First-principles data

Calculations on the reaction Sr-O + H2O → Sr-OH + H-O of one molecule with one Sr-O bond in non-crystalline SrTiO3 (at one 2.76 Å bond picked for a low transition state, with the attacked Sr bonded to 7 O, and the leaving O to 2 Ti and 2 Sr at angles of 93°, 95° and 135° to the bond, at the transition state) with r²SCAN+rVV10 (remark: a learned potential made the glass; other bonds change too; the attacked bond doesn't fully break) yield a Bader charge on the attacked Sr atom of 1.65 e, an atoms-in-molecules (AIM) net charge of the leaving oxygen of -1.37 e, a partial charge (Bader) on the molecule's O of -1.35 e and a net Bader charge on the transferring H of 0.60 e.